BEEF-vdW run on TiTa5Al2C4 (P-3m1, No. 164), neutral aluminum vacancy, 48-atom supercell, referenced to the pure elements (remark: doubtful: it includes the strain energy of another functional's geometry) finished: defect formation energy = 3.44 eV
vdW-DF3-opt2 run on Y3GeTe2 (P-3m1, No. 164), neutral boron at an interstitial site, 24-atom supercell, referenced to the pure elements (remark: doubtful: it includes the strain energy of another functional's geometry) finished: defect formation energy = 2.59 eV